| formula | space group | theory | result |
|---|---|---|---|
| SrAuGa (010) surface | Imm2, #44 | r²SCAN | work function Φ 2.33 eV |
| MoSeS | R3m, #160 | r2SCAN+D4 | formation energy per atom -0.87 eV per atom |